First-principles data

Within r2SCAN, an O atom (neighbours Zn at 1.96 Å (which has 4 O), Zn at 2.05 Å (4 O), In at 2.19 Å (6 O), In at 2.51 Å (5 O); 3.38 Å from the defect) at an O vacancy (charge +1; the missing O was bonded to 3 In; nearest metals In at 1.9 Å, In at 2.0 Å, In at 2.6 Å, Ga at 2.9 Å and In at 3.1 Å) in low-density non-crystalline InGaZnO4 (mass density 5.53 g/cm³) (remark: not checked against measurements; a learned potential made the glass; this form is never the stable one in HSE06) is found to have a ¹⁷O a_iso of -64.4 MHz, a ¹⁷O hyperfine coupling A_xx (smallest-magnitude principal value) of -50.2 MHz, a ¹⁷O hyperfine coupling A_yy (intermediate-magnitude principal value) of -50.4 MHz and a largest-magnitude ¹⁷O A-tensor principal component of -92.5 MHz.